[r2SCAN+rVV10] In monomer at a close-packed step on Ir(100): first-neighbor distance to Ir at the foot of the step = 2.79 Å, qB at the foot of the step = 0.66 e, magnitude of the Hirshfeld spin moment at the step's foot = 0.00 Bohr magnetons